Calculated properties

[PET-MAD (a learned potential)] gallium migrating through the Si⁰-Si³⁺-O linkage (entry 2, Si-Si distance 2.27 Å, Si-O-Si bond angle 124°) of a rough SiO2/Si(001) interface with total charge +1: formation energy relative to the atom in crystalline Si and a host with the same charge = 0.7 eV, energy change in the hop = 3.30 eV
[CCSD(T) (PySCF, jul-cc-pV(D+d)Z)] the reaction of HF with F2Si in an H-capped Si2O2 ring: barrier = 0.441 eV, reaction energy = -1.566 eV
[PET-MAD (a learned potential)] Σ5(210) grain boundary in Cu with S at interstitial site 1, substitutional O at the expanded site and a vacancy at the compressed site: segregation energy per defect = -0.761 eV, boundary energy = -0.259 J/m², excess volume = 2.22 Å
[the mean of r2SCAN and BEEF-vdW] O-covered Tc–W–Tc(0001) surface under a strain of +7.5%: O adsorption energy at 1/4 ML = -3.97 eV, O adsorption energy from 1/4 to 1/2 ML = -3.74 eV, O adsorption energy from 1/2 to 1 ML = -2.67 eV, change in work function at 1/4 ML = 0.18 eV, upright O vibration at 1/4 ML = 446 cm⁻¹, energy of swapping the top two layers under oxygen = -0.097 eV/atom